DFT results

Formula & Space group & Method & Result \\
\hline
orthorhombic BeHfTe & Cmcm, no. 63 & r²SCAN+rVV10 & volume 20.0 Å³ per atom \\
orthorhombic Lu2PdO4 & Cmce, no. 64 & G₀W₀@r²SCAN & Eg,dir − Eg (G0W0 on r2SCAN) 0.07 eV \\
monoclinic Zr8C3N4 & C2/m, no. 12 & r²SCAN & bulk elastic modulus 227 GPa \\
telluronevskite (Bi3TeSe2) & - & r²SCAN+rVV10 & volume 31.6 Å³ per atom \\